{"formula": "ZrVS4", "sg": "P2/m", "xc": "rVV10", "average DOS within approximately ±0.4 eV of the Fermi level [states/eV per atom]": 0.529, "spin polarization around the Fermi energy [%]": 78.45, "highest phonon frequency at q = 0 for the cell used in the calculation [cm⁻¹]": 334.1, "largest atomic spin magnetic moment [μB]": 1.028}
{"formula": "BaTaO3", "sg": "Cmmm", "case": "lattice fixed to that of SrTaO3", "xc": "HSEsol", "average DOS within approximately ±0.4 eV of the Fermi level [states/eV per atom]": 0.182}